DFT results

- BaCa2As2 [P-3m1]: hybrid DFT (HSE06) calculated minimum direct energy gap 2.250 eV
- PbMgSe2 [No. 160]: rVV10 calculated Eg 1.33 eV
- LuAl [Pm-3m], +1.6% uniaxial strain along [001]: DFT (r2SCAN) volume 21.4 Å^3/atom
- SrMg2N2 [P-3m1], +2% biaxial strain in the (0001) plane: AM05 calculated minimum direct energy gap 1.663 eV